transition-state theory on RPBE with r²SCAN+rVV10's prefactor predicts that Cu adatom (single) on Cu(100), top layer Cu_3Sb in composition (remark: not checked against measurements; the adatom is metastable, as it's lower once it enters or rearranges the surface; the added element's arrangement is assumed; the prefactor is assumed, and may be tenfold off; only a scale, as the barrier is under 3 kT) has a rate per path of exchange with a surface atom (400 °C) of 2.2e+11 s⁻¹.

transition-state theory on RPBE predicts that Co adatom (single) on Co(0001), top layer Co_3Mg in composition (remark: not checked against measurements; the added element's arrangement is assumed; the prefactor is assumed, and may be tenfold off) has a rate per path of exchange with a surface atom (25 °C) of 2.6e-11 s⁻¹, a rate per path of exchange with a surface atom (100 °C) of 1.3e-06 s⁻¹, a rate per path of exchange with a surface atom (250 °C) of 0.28 s⁻¹ and a rate per path of exchange with a surface atom (400 °C) of 260 s⁻¹.

transition-state theory on RPBE with PBEsol's prefactor gives a single W adatom on Mo(110) with Co in a quarter of its top layer (remark: not checked against measurements; the added element's arrangement is assumed; the prefactor is assumed, and may be tenfold off) a rate per path of exchange with a surface atom (25 °C) of 3.7e-07 s⁻¹, a rate per path of exchange with a surface atom (100 °C) of 0.0023 s⁻¹, a rate per path of exchange with a surface atom (250 °C) of 46 s⁻¹ and a rate per path of exchange with a surface atom (400 °C) of 11000 s⁻¹.

transition-state theory on RPBE with r²SCAN+rVV10's prefactor predicts that a single Cu adatom on W(110) with Ga in a quarter of its top layer (remark: not checked against measurements; the added element's arrangement is assumed; the prefactor is assumed, and may be tenfold off) has a rate per path of exchange with a surface atom (25 °C) of 0.0036 s⁻¹, a rate per path of exchange with a surface atom (100 °C) of 3.1 s⁻¹, a rate per path of exchange with a surface atom (250 °C) of 7000 s⁻¹ and a rate per path of exchange with a surface atom (400 °C) of 500000 s⁻¹.

transition-state theory on PBEsol with r²SCAN+rVV10's prefactor gives a single Cu adatom on Ta(110) with Zn in a quarter of its top layer (remark: not checked against measurements; the added element's arrangement is assumed; the prefactor is assumed, and may be tenfold off) a rate per path of exchange with a surface atom (25 °C) of 0.022 s⁻¹, a rate per path of exchange with a surface atom (100 °C) of 15 s⁻¹, a rate per path of exchange with a surface atom (250 °C) of 26000 s⁻¹ and a rate per path of exchange with a surface atom (400 °C) of 1.6e+06 s⁻¹.

transition-state theory on RPBE with PBEsol's prefactor gives Ru adatom (single) on Ru(0001), top layer Ru_3Bi in composition (remark: not checked against measurements; the clean slab's structure differs between functionals; the added element's arrangement is assumed; the prefactor is assumed, and may be tenfold off) a rate per path of exchange with a surface atom (25 °C) of 18 s⁻¹, a rate per path of exchange with a surface atom (100 °C) of 3300 s⁻¹, a rate per path of exchange with a surface atom (250 °C) of 1.3e+06 s⁻¹ and a rate per path of exchange with a surface atom (400 °C) of 3.4e+07 s⁻¹.

transition-state theory on PBEsol with r²SCAN+rVV10's prefactor predicts that a single Ir adatom on Ir(111) with Zr in a quarter of its top layer (remark: not checked against measurements; functionals disagree on its spin; the added element's arrangement is assumed; the prefactor is assumed, and may be tenfold off) has a rate per path of exchange with a surface atom (25 °C) of 5e-10 s⁻¹, a rate per path of exchange with a surface atom (100 °C) of 1e-05 s⁻¹, a rate per path of exchange with a surface atom (250 °C) of 0.88 s⁻¹ and a rate per path of exchange with a surface atom (400 °C) of 470 s⁻¹.

transition-state theory on RPBE with PBEsol's prefactor predicts that a single Rh adatom on Rh(111) with Ag in a quarter of its top layer (remark: not checked against measurements; functionals disagree on its spin; the added element's arrangement is assumed; the prefactor is assumed, and may be tenfold off) has a rate per path of exchange with a surface atom (25 °C) of 7.5e-09 s⁻¹, a rate per path of exchange with a surface atom (100 °C) of 9.8e-05 s⁻¹, a rate per path of exchange with a surface atom (250 °C) of 4.8 s⁻¹ and a rate per path of exchange with a surface atom (400 °C) of 1900 s⁻¹.